DFT results

r2SCAN+rVV10 gives the TDMAHf/Ru(0001) adsorption system (bare surface) (coverage 0.99 per nm², intact) a net charge of the adsorbed species by Bader partitioning of 0.01 e and a ΔWF on adsorption of -1.93 eV.
harmonic transition-state theory on rev-vdW-DF2 predicts that the reaction AlH(N(CH3)2)* → AlH* + N(CH3)2* on Al-terminated θ-CuAl2(001) (remark: this method missed its lab check on barriers; the surface itself rearranges) has a log₁₀ of the forward rate constant kf (s⁻¹) at 200 °C of 3.4, a log₁₀ of the forward rate constant kf (s⁻¹) at 300 °C of 5.2, a log₁₀ of the forward rate constant kf (s⁻¹) at 400 °C of 6.5 and a log10 kb (s⁻¹ per site, unit coverages) at 300 °C of 7.8.
GGA-PBEsol predicts that TiO2 in the rutile structure ((101) film at +2% biaxial strain, space group P1) (remark: not checked against measurements) has a ΔE_strain relative to the unstrained structure of 24.5 meV per formula unit and a mean of the two in-plane principal stresses (tension taken as positive) of 5.9 GPa.
HSE06-D3(BJ)//r2SCAN+rVV10 predicts that an inhibitor layer of N,N-dimethylaniline (bound by PhNMe2 → PhNMe2*) on amorphous Al2O3 film surface with an areal OH density of 7.2/nm² (1.11 nm² cell) (remark: r2SCAN+rVV10 missed its lab check on layers' densities and losses; another form might fill its gaps; one patch of a glass that a learned potential made; the slab has a lower form; this layer may not form) has an incremental reaction energy per molecule from 0 to 0.9 molecules per nm² of -1.43 eV.